crystal & symmetry & case & functional & remark & result \\
\hline
pristine Ir(111) surface & - & reaction Cu(acac)2 → Cu(acac)* + acac* (dissociative adsorption), 1.02 nm² supercell & r2SCAN+rVV10 & crowded by its periodic images; the saddle covers only a later part of the step & ZPE(TS) − ZPE(initial state of the path) -0.01 eV; ZPE correction to the apparent activation barrier, measured from the separated reactants -0.05 eV \\
oxygen vacancy (V_O) in amorphous indium gallium oxide with In:Ga = 1:2 & - & 180-atom cell, configuration 7, Fermi energy at the conduction band edge, ½O$_2$ reference & HSE06 (relaxed in HSE06) & a learned potential made the glass; not checked against measurements & formation plus migration energy for long-range diffusion, from the lowest-energy site, charge state +2 4.14 eV \\
F dopant at the O site of amorphous In-Ga-O with cation ratio In:Ga = 1:5 & - & at an O site with original Ga–O bond lengths of 1.80, 1.85 and 1.95 Å, E$_F$ at the CBM, referenced to ½F$_2$ and ½O$_2$ & HSE06 (relaxed in HSE06) & a learned potential made the glass; not checked against measurements; one site in one model & formation energy of the defect in the +1 charge state 0.08 eV; formation energy of the defect in the -1 charge state 0.21 eV \\
reaction Rh(CH3NC(CH2)NCH3)* → Rh* + CH3NC(CH2)NCH3* on Si-terminated MnP-type RhSi(011) (axes b < a < c) & - & - & RPBE//rev-vdW-DF2 & no saddle was found on the path; the top lies below the separated reactants or products & E$_{max}$(proposed path) − E(adsorbed reactant) 0.59 eV \\
gas-phase reaction SnH3(NiPr2) → SnH3(NHiPr) + propene & - & - & PBE0-D3(BJ) & not checked against measurements & reaction enthalpy at 298 K 70.9 kJ mol⁻¹; reaction entropy ΔS$_r$ (298 K, 1 bar) 192 J/(mol K) \\
model 2 of an amorphous SiO$_2$ film on amorphous InGaZnO$_4$ & - & Mg on Ga's site with added H (charge 0; 4.3 Å into the amorphous InGaZnO4 from the interface; nearest its centre are O at 1.1 Å, H at 1.5 Å and Mg at 1.5 Å) in a stack & PBEsol on HSE06 geometries & atoms' shifts narrowly missed their lab check; one small model of the interface & change in initial-state O 1s binding energy caused by the defect at one atom 1.1 Å from its centre -0.27 eV; change in initial-state O 1s binding energy caused by the defect at one atom 2.2 Å from its centre -0.53 eV; change in initial-state O 1s binding energy caused by the defect at one atom 2.4 Å from its centre 1.42 eV; change in initial-state Ga 2p binding energy caused by the defect at one atom 2.4 Å from its centre 0.08 eV; change in initial-state O 1s binding energy caused by the defect at one atom 2.5 Å from its centre -0.79 eV; change in initial-state Ga 2p binding energy caused by the defect at one atom 2.8 Å from its centre -0.17 eV \\
cubic Al$_2$Ca & Fd$\bar{3}$m, #227 & Ca$_{i}$ & r²SCAN & not checked against measurements; its lowest form is Ca on Al's site plus Al interstitial; a lower path may exist & activation volume for migration -16.3 Å³; Vineyard attempt frequency 15 THz; absolute value of the saddle-point imaginary phonon frequency 1.0 THz \\
amorphous In-Ga-Zn oxide (In:Ga:Zn = 3:2:1) & - & O atom (bonded to 4 In; 3.86 Å from the defect) at an O vacancy holding one H (charge +1; as H on metal; the missing O was bonded to 2 In and 2 Ga; nearest metals In at 2.0 Å, Ga at 2.3 Å, In at 2.3 Å, Ga at 2.4 Å and In at 2.9 Å) & LAK on r2SCAN geometries & such values missed their lab check; a learned potential made the glass & ¹⁷O NMR quadrupolar coupling parameter C_Q 2.22 MHz \\
V_O near the a-HfO$_2$/a-SiO$_2$ interface & - & 2.7 Å into the amorphous HfO2 from interface 1, total charge 0, reaction: the O vacancy + H2 → 2 H on its cations & HISS & one path at one site in one model; an end point may not be fully relaxed; the path dips below its end; not checked against measurements & reaction energy, ΔE -2.81 eV \\
[Zr(C$_3$H$_6$NO$_2$)(OH)$_3$(H$_2$O)] in water & - & distorted octahedral, singlet, ligand bound by 1 amine N and 1 carboxyl O; ligand, in any protonation state: L-alaninate & B3LYP-D4/C-PCM with no outer waters & - & highest harmonic frequency 3846 cm-1 \\
a single Cu adatom on β-Si3N4(10-10) with 4.5 NH2 and 4.5 NH per nm² & - & unreacted with the surface & rev-vdW-DF2 & the same calculation in r2SCAN+rVV10 missed its lab check; may include a change of the surface itself & adatom binding energy E$_b$, free-atom reference (positive = bound) 1.03 eV \\
bare W(110) surface & - & surface W atom (bonded to 10 W, and to 2 Cl of the adsorbate; 0.1 Å above the adsorbate-free surface's top heavy atom) beside the adsorbed product of the step MoCl3* → MoCl2* + Cl* (earlier: MoCl5 dissociates at its bond to Cl, then the fragment gives Cl to the face), surface concentration Γ = 0.88 nm⁻² & RPBE ΔSCF on r2SCAN+rVV10 geometries & its lab check passed, but had no case like this; one Cl had left the Mo atom beforehand, which the equation doesn't show; the product may have lower forms & binding energy of the W 4f7/2 photoemission line (zero at the Fermi level, calibrated using one measured line) 31.46 eV; E$_B$(W 4f7/2) − E$_B$(substrate W 4f7/2) 0.07 eV \\
(2×1) phase of Cl-covered Si(001) & - & reaction PH3(g) + Cl* → PH2* + HCl(g) (exchange with a surface group; the two bonds swap partners) at a surface Ge atom next to Ge, 2.36 nm² supercell & r2SCAN+rVV10 & not checked against measurements; includes a rearrangement after desorption & overall energy barrier including desorption (largest rise from any state to a later one) 0.66 eV \\
low-density non-crystalline InGaZnO$_4$ (mass density 4.75 g/cm³) & - & O atom (neighbours Ga at 1.88 Å (which has 3 O), Zn at 2.08 Å (4 O), In at 2.18 Å (5 O), In at 2.48 Å (6 O); 2.57 Å from the defect) at an O vacancy holding one H (charge +1; as H on metal; the missing O was bonded to 2 Ga and 1 Zn; nearest metals Ga at 1.7 Å, Ga at 1.9 Å, Zn at 2.3 Å, Ga at 3.6 Å and In at 3.8 Å) & HSE06 ΔSCF on r2SCAN geometries & not checked against measurements; a learned potential made the glass; without the cell's charged background, about 0.2 eV higher per unit of positive charge & E$_B$(O 1s) − ⟨E$_B$(O 1s, defect-free film)⟩ 0.59 eV \\
CaTiO$_3$ (perovskite, 8 f.u.) with Mg-for-Ti substitution (×1) and O vacancy (×1) & - & stress-free P1 cell, most stable ordering found, pseudocubic frame with a ≤ b ≤ c, single-domain state at 0 K, strain held fixed & r2SCAN+rVV10 with PBEsol's Born charges and ε∞ & this method missed its lab check; the cell is polar, so this may be a frozen ferroelectric's response; r2SCAN+rVV10 overestimates undoped CaTiO3's permittivity & smallest principal value of the zero-frequency dielectric tensor 104; middle eigenvalue of the static dielectric tensor 115; static dielectric constant κ along the highest-permittivity principal axis 145 \\
indium gallium oxide (amorphous, 1 In per 1 Ga) & - & O atom (neighbours Ga at 1.83 Å (which has 4 O), In at 2.11 Å (6 O), In at 2.12 Å (5 O); 2.74 Å from the defect) at an O vacancy holding one H (charge +1; as H on metal; the missing O was bonded to 2 In and 1 Ga; nearest metals Ga at 1.7 Å, In at 2.1 Å, In at 2.8 Å, Ga at 3.1 Å and Ga at 3.2 Å) & HSE06 on r2SCAN geometries & such values missed their lab check; a learned potential made the glass; the sign means little, as η is near 1 & ¹⁷O NMR quadrupolar coupling parameter C_Q -5.29 MHz; EFG tensor asymmetry 0.96 \\